DFT results

Task: estimate the LAK on r2SCAN geometries result for a Ga atom (bonded to 4 O; 3.22 Å from the defect) at an O vacancy (charge 0; the missing O was bonded to 2 Ga and 1 Zn; nearest metals Zn at 1.4 Å, Ga at 1.6 Å, Ga at 2.6 Å, Ga at 3.2 Å and Zn at 3.5 Å) in amorphous InGaZnO₄ quenched at 3 K/ps (remark: such values missed their lab check; a learned potential made the glass; the sign means little, as η is near 1).
Answer: ⁷¹Ga QCC (C_Q) 13.4 MHz

Task: estimate the r2SCAN+rVV10 result for trimethyl(pyrrolidino)silane adsorbed on α-cristobalite SiO2(101) with 4.9 single silanols per nm² (associative (non-dissociative) adsorption at 0.61 nm⁻²).
Answer: deformation energy of the surface 0.33 eV, E_def(adsorbate) 0.07 eV, interaction energy between the deformed adsorbate and the deformed surface -1.48 eV and nonlocal vdW term of the adsorption energy -0.44 eV

Q: What does PBE0-D3(BJ) give for gaseous NbI3?
A: The molecular dipole moment is 0.93 D, the orbital energy of the HOMO, ε_HOMO is -6.18 eV, the calculated energy gap between the HOMO and LUMO is 2.49 eV, the zero-point vibrational energy is 4.7 kJ/mol and the absolute entropy at 298 K and standard pressure is 404 J/(mol K).

Task: estimate the r2SCAN result for an O atom (bonded to 3 In and 1 Zn at 1.99 to 2.40 Å) in amorphous 4:1:1 indium-gallium-zinc oxide (quenched structure 3, no defects) (remark: such values missed their lab check; a learned potential made the glass).
Answer: nuclear quadrupole coupling constant C_Q of ¹⁷O -2.59 MHz and quadrupole asymmetry parameter η 0.75

Q: What does PBEsol give for the band of the bend of SiH bonded to Si (one mode per cell) at the reacting site after the step Si2H5* → SiH* + SiH4(g) (at two bonded surface atoms (Si-Si2H5 and Si-H)) on (110)-oriented silicon with hydrogen surface termination outside the reaction site (1.3 nm² surface cell) (remark: not checked against measurements; the product may have lower forms; rough, from few k-points)?
A: The per-cell infrared absorption intensity summed over x and y in the surface plane is 23 km/mol.

Task: estimate the RPBE on rescaled r2SCAN geometries result for the N-O pair (interstitial N and interstitial O) in Cu (space group Fm-3m) (108-site supercell) (remark: not checked against measurements; may not be converged with the k-mesh; only an order of magnitude, with no vibrational entropy).
Answer: log10 of the equilibrium association constant K = [XY]/([X][Y]) in dilute solution at 100 °C (pair and free-solute concentrations per host atom) 2.1 and log10 of the equilibrium association constant K = [XY]/([X][Y]) in dilute solution at 400 °C (pair and free-solute concentrations per host atom) 1.8

Task: estimate the r2SCAN ΔSCF on r2SCAN+rVV10 geometries result for an F atom (bonded to Hf) of intact adsorbed HfF4 on clean Ru(0001) (adsorbed at an areal density of 0.99/nm²) (remark: its lab check passed, but had no case like this).
Answer: F 1s BE (vs. EF, one-point calibration to experiment) 684.33 eV

Q: What does RPBE//rev-vdW-DF2 give for the fragmentation of surface-bound SiCl₂OH into surface-bound SiCl₂ and OH on the silicon-terminated (10-11) face of MoSi₂ in its hexagonal form?
A: The activation barrier relative to the adsorbed reactant is 0.16 eV.

Task: estimate the transition-state theory on rev-vdW-DF2//r2SCAN+rVV10 result for the reaction Hf-N-H* + AlMe3 → Hf-N-AlMe2* + CH4 (next cycle's ligand exchange; following N-H* + HfCl4 → N-HfCl3* + HCl and then N-HfCl3* + NH3 → N-HfCl2(NH2)* + HCl and then N-HfCl2(NH2)* + NH3 → N-HfCl(NH2)2* + HCl and then N-HfCl(NH2)2* + NH3 → N-Hf(NH2)3* + HCl; the grafted Hf is bonded to one N and two NH2 of the surface) on β-Si3N4(0001) with 6.0 NH2 and 6.0 NH per nm² (1.50 nm² cell) (remark: r2SCAN+rVV10 missed its lab check on barriers).
Answer: common logarithm of the barrier-crossing frequency per free site, in s⁻¹, from the gas at 1 Torr and 400 °C 2.2, log10[k(100 °C)/s⁻¹], starting from the adsorbed state -3.1, log10[k(200 °C)/s⁻¹], starting from the adsorbed state 0.2, log10[k(300 °C)/s⁻¹], starting from the adsorbed state 2.3 and log10[k(400 °C)/s⁻¹], starting from the adsorbed state 3.8

Task: estimate the DD-PBE0 on r2SCAN+rVV10 geometries result for TiO₂ with a rutile-type crystal structure ((111) film strained 50% of the way to the lattice of SnO2, space group Cc) (remark: not checked against measurements).
Answer: calculated band gap 3.2 eV

Task: estimate the DD-r2SCAN result for a Zr–vacancy defect pair (Zr_Hf–Va_O) in monoclinic hafnia (space group No. 14) (on O bonded to 3 Hf at 2.08 Å on average, magnetization 1 μB per cell at charge +1 and 0 μB per cell at charge 0, not the lowest-energy form at charge 0).
Answer: (+/0) level relative to the valence band maximum 4.61 eV and (+/0) level's depth below the conduction band minimum 1.97 eV

Q: What does r2SCAN on r2SCAN+rVV10 geometries give for a vacuum-separated ZrO₂ (110) slab containing 4 cation planes and constructed from the tetragonal structure (space group P42/nmc) (indices in the a, b, c = 3.6, 3.6, 5.2 Å setting, adsorbate-free, no symmetry breaking allowed) (remark: not checked against measurements)?
A: The bulk energy of the parent phase with respect to monoclinic P21/c bulk is 79.8 meV per cation.

Q: What does PBEsol give for (La, F) co-doped rutile TiO₂ with 2 La replacing Ti and 2 F replacing O in 8 formula units (most stable arrangement identified, P1 cell fully relaxed at 0 GPa) (remark: not checked against measurements; the rutile cell is partly reconstructed)?
A: The lowest Γ-point optical phonon frequency (24-atom cell, no LO-TO splitting) is 91 cm-1 and the frequency of the highest zone-center optical mode (24 atoms per cell, no LO/TO splitting) is 797 cm-1.

Q: What does transition-state theory on optB88-vdW//r2SCAN+rVV10 (no better than guessing on published processes) give for the initial uptake of HfCl4 after the inhibitor acetylacetone (enol) (100 Pa; a full layer wherever it stays) on amorphous Si3N4 with 4.3 NH2 and 4.3 NH per nm² versus amorphous SiO2 with 4.1 OH per nm² (precursor at 10 Pa) (remark: r2SCAN+rVV10 missed its lab check on sticking probabilities; first steps on ideal surfaces, not a film's selectivity; one patch of a glass that a learned potential made; the limits are for a further step that takes 1 s or no time; the slab has a lower form; this approach missed its lab check on selectivity; uptake on Si3N4 may be too high)?
A: The lower bound on log10 of the Si₃N₄:SiO₂ uptake-rate ratio at 150 °C is -24.9 and the upper limit of lg(R_Si₃N₄/R_SiO₂) at T = 150 °C is 0.0.

Task: estimate the r2SCAN result for an intact Zn–O bond close to the interface between amorphous SiO₂ and the amorphous InGaZnO₄ beneath it (model 2) (0.1 Å into the amorphous SiO2 from interface 1, total charge 0, reaction: Zn-O + H2O → Zn-OH + H-O) (remark: one path at one site in one model; the start is hardly a minimum; not checked against measurements).
Answer: initial-state energy, EIS, with the lone neutral site and H₂O in the gas phase as the energy zero 0.42 eV

Task: estimate the PBE0-D3(BJ)//ωB97X-D3(BJ) result for the gas-phase ion-pair formation e⁻ + SeMe(SMe) → SeMe⁺ + SMe⁻ + e⁻ (remark: not checked against measurements).
Answer: thermodynamic energy threshold E_thr at 0 K 9.51 eV

Q: What does rev-vdW-DF2 give for the surface reaction MoO₂Br₂_ads → MoO₂Br_ads + Br_ads on Mo(110) with 5.3 × 10¹⁴ cm⁻² of preadsorbed Br (supercell area of 1.12 nm²) (remark: this method missed its lab check on clean surfaces' barriers; the layer rearranges into a higher form than its reference, and a lower one may exist; the barrier may be too high, as the path starts above the reactants' lowest state)?
A: The activation barrier relative to the adsorbed reactant is 0.46 eV.

Q: What does r2SCAN give for Si substituting for In at the In core of a 90° Shockley partial in InP (indium(III) phosphide) (space group No. 216) (Burgers vector 1/6⟨112⟩, line along ⟨110⟩, glide plane (111), core structure: glide set, with the double-period reconstruction, one defect per 16.7 Å of line) (remark: this method missed its lab check in Si; includes the potential of a charged line, which depends on the cell)?
A: The Eb to the dislocation (Eb > 0 attractive), EF − E_VBM = 0.54 eV is 0.67 eV and the Eb to the dislocation (Eb > 0 attractive), EF − E_VBM = 1.03 eV is 0.67 eV.

Q: What does r2SCAN+rVV10 give for anatase TiO₂ co-doped with 1 Zn and 2 Sb on Ti sites per 8 formula units (most stable of the configurations tested, unstressed, P2 space group, axes in the ideal anatase setting with a ≤ b) (remark: not checked against measurements; includes local shifts around the defects)?
A: The avg. Ti polar shift ∥ a is 0.012 Å, the average b-axis polar displacement of titanium atoms is 0.012 Å, the mean Ti polar displacement along the c axis is 0.000 Å and the ionic polarization P_ion (nominal charges) is 1.8 μC/cm2.

Task: estimate the r2SCAN+rVV10 result for the reaction Ru(cymene)(chd) → Ru(cymene)* + chd (Ru(cymene)(chd) = (1,3-cyclohexadiene)(p-cymene)ruthenium) on a-Al₂O₃ with an OH site density of 7.2 sites/nm² (surface cell area 1.11 nm²) (remark: this method missed its lab check on barriers; a lower path may exist; crowded by its periodic images; includes a surface proton's move; one patch of a glass that a learned potential made; the products lie above the transition state; the saddle may be that of another motion; the slab has a lower form).
Answer: activation energy Ea referenced to the adsorbed state 1.44 eV

Q: What does ωB97M-V without VV10//ωB97X-D3(BJ) give for gaseous SiEt2 (name: diethylsilicon) (remark: not checked against measurements)?
A: The orientationally averaged static electronic polarizability is 13.0 Å3.